C₄H₆Cl₁₀Sn₄ (P1̄, triclinic); DD-RSH-CAM; calculated band-gap energy: 5.7 eV
NiPt₂PdGe₂ (P3m1, trigonal), uniaxial strain ∥ [11̄00]: +3%; DFT (LDA); near-Fermi-level density of states (DOS, window half-width ≈ 0.2 eV): 0.395 states/eV per atom
Tl₂SCl₄Br₂ (I4/mmm, tetragonal); DFT-PBEsol; Hill-averaged shear modulus GH: 9.85 GPa; Young's modulus (Voigt–Reuss–Hill average): 25.44 GPa; elastic tensor component C11: 35.31 GPa; elastic tensor component C12: 10.15 GPa; elastic tensor component C13: 15.40 GPa
ZrMoV₂N₄ (P6̄m2, hexagonal); DFT-r2SCAN; calculated band-gap energy: 0.0 eV
In5GaN3Sb3 (Pmm2); DFT-HSE06; calculated band-gap energy: 0.0 eV
CoFeVGe (P4mm, tetragonal); DFT-PBEsol; cell volume per atom: 12 Å³/atom
VS (Fm3̄m, cubic); optPBE-vdW (remark: not the ground state); near-Fermi-level density of states (DOS, window half-width ≈ 0.2 eV): 1.642 states/eV per atom; average Fermi velocity: 1.395 10⁵ m/s; electron spin polarization in an energy window around EF: 87.76 %; maximum local spin moment: 2.504 μB
AlNi₄Nb (F4̄3m, cubic); PET-OMat-S (machine-learned potential); lowest q = 0 optical phonon frequency ν_opt (minus sign if imaginary): -38.12 1/cm